DFT (r2SCAN) gives V_O containing one H in a-SnO₂ (-1 charge state, H–Sn bond lengths 1.72 Å and 2.10 Å, shortest H···O distance 2.42 Å) (remark: a learned potential made the glass; this method's wavenumbers just missed their lab check) a top harmonic frequency among the H vibrations of 1894 cm⁻¹ and a Bader charge on H of -0.44 e.
DFT (r2SCAN) gives substitutional hydrogen on an oxygen site, H_O, in amorphous aluminum tin zinc oxide (Al:Sn:Zn = 1:2:4) (total charge +1, r(H–Zn) = 1.76 Å, r(H–Sn) = 1.88 Å, r(H···O) = 2.52 Å to the nearest O) (remark: a learned potential made the glass; this method's wavenumbers just missed their lab check) a top harmonic frequency among the H vibrations of 1325 cm⁻¹ and a Bader charge on H of -0.44 e.
DFT (r2SCAN) predicts that interstitial H in amorphous Ga-Sn-Zn oxide (Ga:Sn:Zn = 1:2:4) (charge -1, with H bonded to Sn at 1.72 Å, and 2.31 Å from the nearest O) (remark: a learned potential made the glass; this method's wavenumbers just missed their lab check) has a top harmonic frequency among the H vibrations of 1847 cm⁻¹ and a Bader charge on H of -0.34 e.
DFT (r2SCAN) gives interstitial H in amorphous In-Si-O with an In/Si atomic ratio of 5/1 (-1 charge state, H–In bond lengths 1.80 Å and 2.14 Å, shortest H···O distance 2.31 Å) (remark: a learned potential made the glass; this method's wavenumbers just missed their lab check) a top harmonic frequency among the H vibrations of 1527 cm⁻¹ and a Bader charge on H of -0.42 e.